DFT results

With PET-MAD-S 1.6 (machine-learned potential), we obtain for Pt5Ge2 (space group C2/c, #15) (remark: doubtful) a lowest optical phonon at the zone centre (negative if imaginary) of 41.57 cm⁻¹.
With PBEsol, we obtain for ZnInAsTe (space group R3m) a lowest optical phonon at the zone centre (negative if imaginary) of 40.21 cm⁻¹.
Calculations on CoNi2Te2 (space group Ibam, #72) with MACE-MPA-0 (machine-learned potential) yield a lowest optical phonon at the zone centre (negative if imaginary) of 50.73 cm⁻¹.
With r2SCAN, we obtain for Fe5Pt3Pd2 (space group P4/mmm, #123) a lowest optical phonon at the zone centre (negative if imaginary) of 43.03 cm⁻¹.
With MEAM (force field), we obtain for Mn3Fe2Co (space group Cmm2, #35) a lowest optical phonon at the zone centre (negative if imaginary) of 41.61 cm⁻¹.
With PBEsol, we obtain for AuAlS2 (space group P42/m) a lowest optical phonon at the zone centre (negative if imaginary) of 49.35 cm⁻¹.
With MACE-MPA-0 (machine-learned potential), we obtain for Sc5SiS4 (space group I4/m, #87) a lowest optical phonon at the zone centre (negative if imaginary) of 121.1 cm⁻¹.
With PET-OMat-S (machine-learned potential), we obtain for CaScZnGa (space group F-43m) a lowest optical phonon at the zone centre (negative if imaginary) of 100.1 cm⁻¹.
With PBEsol, we obtain for TiRhCu (space group I4mm, #107) a lowest optical phonon at the zone centre (negative if imaginary) of 178.2 cm⁻¹.
With MACE-MPA-0 (machine-learned potential), we obtain for CoNiCu2 (space group R-3m, #166) a lowest optical phonon at the zone centre (negative if imaginary) of 87.04 cm⁻¹.
Calculations on V4Cr (space group R-3m, #166) with SevenNet-0 (machine-learned potential) yield a lowest optical phonon at the zone centre (negative if imaginary) of 122.7 cm⁻¹.
Calculations on SnGeSeTe (space group R3m) with PBEsol yield a lowest optical phonon at the zone centre (negative if imaginary) of 69.97 cm⁻¹.
Calculations on Ta4CoSi (space group P4/mcc) with PBEsol yield a lowest optical phonon at the zone centre (negative if imaginary) of 86.05 cm⁻¹.
Calculations on MgPd6Ag5 (space group Cmmm, #65) with PET-MAD-S 1.6 (machine-learned potential) yield a lowest optical phonon at the zone centre (negative if imaginary) of 78.56 cm⁻¹.
Calculations on La3Ag2Ga4 (space group C2/m, #12) with PBEsol yield a lowest optical phonon at the zone centre (negative if imaginary) of 44.43 cm⁻¹.
Calculations on ScRhPtIn (space group I-4m2, #119) with PBEsol yield a lowest optical phonon at the zone centre (negative if imaginary) of 115.9 cm⁻¹.
With PBEsol, we obtain for Hf2TaGe6 (space group C222, #21) a lowest optical phonon at the zone centre (negative if imaginary) of 77.06 cm⁻¹.
Calculations on WPd8 (space group I4/mmm) with EAM (force field) yield a lowest optical phonon at the zone centre (negative if imaginary) of 99.91 cm⁻¹.
With MACE-MPA-0 (machine-learned potential), we obtain for CsCaSbCl6 (space group P312, #149) a lowest optical phonon at the zone centre (negative if imaginary) of 39.56 cm⁻¹.
Calculations on Mg4Pt5Al (space group P4/mmm, #123) with PET-OMAD-S (machine-learned potential) yield a lowest optical phonon at the zone centre (negative if imaginary) of 42.98 cm⁻¹.
With SevenNet-l3i5 (machine-learned potential), we obtain for AgCu9 (space group P4/m) a lowest optical phonon at the zone centre (negative if imaginary) of 100.6 cm⁻¹.
With PBEsol, we obtain for Hf2PtGe2 (space group C2/m, #12) a lowest optical phonon at the zone centre (negative if imaginary) of 65.03 cm⁻¹.
With PBEsol, we obtain for TiTaFeCo (space group F-43m, #216) a lowest optical phonon at the zone centre (negative if imaginary) of 194.8 cm⁻¹.
Calculations on Hf3RhCo2 (space group Cmmm) with SevenNet-l3i5 (machine-learned potential) yield a lowest optical phonon at the zone centre (negative if imaginary) of -47.16 cm⁻¹.